At the SCAN+rVV10 level, Mg2SnGeAs4 in I-4, tetragonal shows a hole mass (harmonic mean over directions) of 0.187 m_e.